1. K₂O₃Sn₂ in R32, wavelength: 580, thickness: 600, diameter: 10, bias: 0.5, gap: HSE06, bands: semilocal: a photodiode's simulation (drift-diffusion, with HSE06's gap and AMSET on r²SCAN's bands) quantum efficiency at 580 nm 97 %
2. MgO₃V in Cmcm: r²SCAN+U (remark: the magnetic order is undecided) magnetic moment 0.00 μB/atom
3. CoO₂ in Pa3̄: DFT (r2SCAN) bulk modulus 298 GPa
4. Cd₄S₃Te in P3m1: DFT (r2SCAN) volume 27.6 Å³/atom
5. BePt₅Si₂ in P4/nmm, (115) face: DFT (r2SCAN) work function 5.32 eV
6. F₄Na₂Zn in Pbam: hybrid DFT (HSE06) highest vibration at Γ, without the longitudinal shift, in HSE06 439 cm⁻¹, strength of the strongest infrared line in HSE06 427 km/mol per formula unit, strength per volume of all the infrared lines in HSE06 13.95 km/mol per Å³, share of the strongest infrared line in the strength of all, in HSE06 36 %, frequency of the strongest infrared line in HSE06 234 cm⁻¹
7. Sc₂Se₃ in Fddd: hybrid DFT (HSE06) calculated least direct gap 1.48 eV, calculated band gap with spin-orbit coupling 1.30 eV, density 4.48 g/cm³, energy above competing phases -120 meV/atom [observed: band gap 2.13 eV, density 4.55 g/cm³ (Sc2S3 type, orthorhombic, 298 K)]
8. N₃₂TiZn₁₆Zr₁₅ in P1: DFT (r2SCAN) bulk modulus 121 GPa
9. AlBr₄Cl₂Sc in C2, (112̄) face: r²SCAN+rVV10 surface energy 0.21 J/m2
10. AsK₃LiNa₂P₁₇ in P1: hybrid DFT (HSE06) volume 26.4 Å³/atom
11. LiNbSeTe in P6₃mc, temperature: 300: Boltzmann equation in PET-MAD, on a structure that the potential relaxed and DFT didn't mean lattice thermal conductivity at 300 K by the Boltzmann equation in a learned potential 6.85 W/(m K), lattice thermal conductivity in its best direction at 300 K by the Boltzmann equation in a learned potential 9.14 W/(m K), lattice thermal conductivity in its worst direction at 300 K by the Boltzmann equation in a learned potential 2.25 W/(m K), ratio of the best direction's lattice thermal conductivity to the worst's at 300 K by the Boltzmann equation in a learned potential 4.06, mean lattice thermal conductivity with one isotope of each element at 300 K by the Boltzmann equation in a learned potential 7.21 W/(m K), mean width of the phonons, as a share of their frequency, at 300 K by the Boltzmann equation in a learned potential 1.83 %
12. CuO₃Y in Pnma: r²SCAN+U magnetic moment 0.00 μB/atom